Calculated properties

rutile GeO2 [P42/mnm], W on Ge's site, charge +1, 1 unpaired electron, no free-carrier scattering, averaged over directions by r2SCAN + T-matrix and Boltzmann transport (remark: this method missed its lab check on dopants that give free carriers; the defect's scattering is probably a little low; leaves out scattering by the defect's spin or reorientation) → threshold defect concentration (lowering the lattice thermal conductivity at 300 K by 10%) 2.6e+19 cm⁻³, threshold defect concentration (lowering the lattice thermal conductivity at 300 K by 50%) 5e+20 cm⁻³
bixbyite In2O3 [Ia-3], La on In's site, C2-symmetric In site, charge +2, no free-carrier scattering by HSE06 (partly with r2SCAN force constants) + T-matrix and Boltzmann transport (remark: the same calculation in r2SCAN missed its lab check on dopants that give free carriers; the defect's scattering is probably a little low) → threshold defect concentration (lowering the lattice thermal conductivity at 300 K by 10%) 1.6e+19 cm⁻³, threshold defect concentration (lowering the lattice thermal conductivity at 300 K by 50%) 2.8e+20 cm⁻³
zinc oxide, substitutional Pt on the Zn site, neutral, 2 unpaired electrons, off-centre Pt, direction-averaged by HSE06 (partly with r2SCAN force constants) + T-matrix and Boltzmann transport (remark: the same calculation in r2SCAN missed its lab check; leaves out scattering by the defect's spin or reorientation) → threshold defect concentration (lowering the lattice thermal conductivity at 300 K by 10%) 4.2e+18 cm⁻³, threshold defect concentration (lowering the lattice thermal conductivity at 300 K by 50%) 7.1e+19 cm⁻³
4H-silicon carbide [#186], substitutional La on the Si site, 4H, Si(k) site, neutral charge state, 1 unpaired electron, directionally averaged by r2SCAN + T-matrix and Boltzmann transport (remark: this method missed its lab check; leaves out scattering by the defect's spin or reorientation) → threshold defect concentration (lowering the lattice thermal conductivity at 300 K by 10%) 1.1e+18 cm⁻³, threshold defect concentration (lowering the lattice thermal conductivity at 300 K by 50%) 2.7e+19 cm⁻³
alpha-Ga2O3 [R-3c], interstitial Ni, charge +2, 2 unpaired electrons, no free-carrier scattering, averaged over directions by HSE06 (partly with r2SCAN force constants) + T-matrix and Boltzmann transport (remark: the same calculation in r2SCAN missed its lab check on dopants that give free carriers; the defect's scattering is probably a little low; leaves out scattering by the defect's spin or reorientation) → threshold defect concentration (lowering the lattice thermal conductivity at 300 K by 10%) 4.5e+19 cm⁻³, threshold defect concentration (lowering the lattice thermal conductivity at 300 K by 50%) 7.9e+20 cm⁻³